Computed values

We ran PBEsol on a bcc Cr(111) slab (8.9 Å film) and found that its DOS near E_F (about ±0.2 eV) is 0.904 states/eV per atom.

We ran r2SCAN on an Al₃As₆GaIn₂(100) slab (C2/m) (20.4 Å film) and found that its DOS near E_F (about ±0.2 eV) is 0.298 states/eV per atom.

We ran r2SCAN on a HfSi₄Ti(110) slab (F222) (8.4 Å film) and found that its DOS near E_F (about ±0.2 eV) is 0.544 states/eV per atom.

We ran PBE on the (100) surface of V2RhCoGe2 (Pmn21) (5.6 Å film) and found that its DOS near E_F (about ±0.2 eV) is 1.013 states/eV per atom.

When the (010) surface of Ti2CoPtSi2 (P21/m) (3.7 Å film) is calculated with PBE, the DOS near E_F (about ±0.2 eV) is 0.722 states/eV per atom.

When an AlNZr₂ MAX phase(101̄0) slab (14.0 Å film) is calculated with PBEsol, the DOS near E_F (about ±0.2 eV) is 0.611 states/eV per atom.

When a CrN₃Ti₂(110) slab (I4/mmm) (8.4 Å film) is calculated with LDA, the DOS near E_F (about ±0.2 eV) is 0.308 states/eV per atom, the electron spin polarization in an energy window around E_F is -1.16 % and the maximum spin magnetic moment on a single atom is 3.187 μB.

When the (10-10) surface of TiSe (P63/mmc) (5.8 Å film) is calculated with PBEsol (remark: doubtful), the DOS near E_F (about ±0.2 eV) is 0.563 states/eV per atom.

We ran PBEsol on a rutile-type O₂W(110) slab (10.5 Å film) and found that its DOS near E_F (about ±0.2 eV) is 0.352 states/eV per atom.

We ran LDA on an AlCoCuW(110) slab (P4mm) (7.9 Å film) and found that its DOS near E_F (about ±0.2 eV) is 0.875 states/eV per atom, its electron spin polarization in an energy window around E_F is -13.79 % and its maximum spin magnetic moment on a single atom is 0.393 μB.

We ran PBEsol on a Nb₃V(100) slab (Pmma) (9.6 Å film) and found that its DOS near E_F (about ±0.2 eV) is 1.097 states/eV per atom.

We ran LDA (VWN) on a Hg₂In(100) slab (I4/mmm) (7.3 Å film) and found that its DOS near E_F (about ±0.2 eV) is 0.493 states/eV per atom.